{"formula": "hexagonal Be2C2ScZr", "sg": "P-6m2", "xc": "r2SCAN", "phonon-limited resistivity at 300 K [μΩ cm]": 16}
{"formula": "Ca2ErGa3", "sg": "Cmcm", "xc": "r2SCAN", "formation energy [eV/atom]": -0.6}
{"formula": "rock salt zirconium monosulfide", "sg": "Fm-3m", "xc": "r2SCAN+rVV10", "density [g/cm³]": 5.79, "energy above competing phases [meV/atom]": 299, "cohesive energy [eV/atom]": 6.14, "states at Fermi level [per eV per atom]": 0.65}
{"formula": "trigonal Ca5MgO18Ti6", "sg": "P3", "xc": "r2SCAN", "density [g/cm³]": 3.76, "energy above competing phases [meV/atom]": 47, "cohesive energy [eV/atom]": 6.41}
{"formula": "hexagonal CNbTlZr", "sg": "P-6m2", "xc": "r2SCAN", "formation energy [eV/atom]": -0.6}
{"formula": "orthorhombic plumbous iodide", "sg": "Pmmn", "xc": "r2SCAN+rVV10", "static dielectric constant": 17, "measured": "PbI2 (hexagonal, P-3m1): static permittivity 21"}
{"formula": "hexagonal lead monotelluride", "sg": "P6_3/mmc", "case": "temperature: 600, bands: hse06, doping: 20", "xc": "Boltzmann transport at a constant relaxation time (r2SCAN's bands fitted to HSE06's, with spin-orbit coupling)", "Seebeck coefficient with 10²⁰ holes per cm³ at 600 K from the bands alone [μV/K]": 107, "conductivity mass with 10²⁰ holes per cm³ at 600 K [mₑ]": 0.25, "complexity factor with 10²⁰ holes per cm³ at 600 K": 2.7, "peak power factor with holes at 600 K for 10 fs [μW/(cm K²)]": 14.6, "peak power factor with holes at 600 K for 10 fs along the best axis [μW/(cm K²)]": 23.7, "ratio of the best axis's peak power factor with holes at 600 K to the worst axis's at that doping": 2.5}
{"formula": "orthorhombic BrScSe", "sg": "Pmmn", "xc": "r2SCAN+D4", "formation energy [eV/atom]": -2.0}
{"formula": "BaCa2Au4", "sg": "Immm", "case": "wavelength: 633, thickness: 10", "xc": "PBE, from the optical spectrum", "plasma energy of the free electrons [eV]": 3.60}
{"formula": "Li3AlF6", "sg": "R3", "xc": "r2SCAN, an upper bound", "depth of the polar well [meV per atom]": 9.3, "barrier to reversing the polarisation [meV per atom]": 21.9}
{"formula": "ScMgPtTl", "sg": "F-43m", "xc": "r2SCAN", "density [g/cm³]": 10.43, "energy above competing phases [meV/atom]": 205, "cohesive energy [eV/atom]": 3.89, "states at Fermi level [per eV per atom]": 0.17}
{"formula": "hexagonal MgNiSiZn", "sg": "P6_3mc", "xc": "r2SCAN", "volume [Å³/atom]": 14}